Calculated properties

| formula | system | functional | remark | molecular desorption activation energy from the local Arrhenius slope at 250 °C [eV] | log10 of the pre-exponential for desorption of the adsorbed molecule without reaction, in s⁻¹, at 250 °C | log10 of the first-order rate constant for molecular desorption in s⁻¹ at 150 °C | log10 of the first-order rate constant for molecular desorption in s⁻¹ at 250 °C |
|---|---|---|---|---|---|---|---|
| hydroxylated (-111) surface of monoclinic HfO2 with terminal and bridging OH coverages of 2.3 and 2.3 nm⁻², respectively | tetrakis(dimethylamido)hafnium adsorbed on a full inhibitor layer of aniline (bound by aniline + OH* → C6H6N* + H2O; 4.6 per nm²), less one molecule per cell,, 1.31 nm² cell | transition-state theory on r2SCAN+rVV10 | not checked against measurements; with estimated vibrations | 0.64 | 19.1 | 11.5 | 13.0 |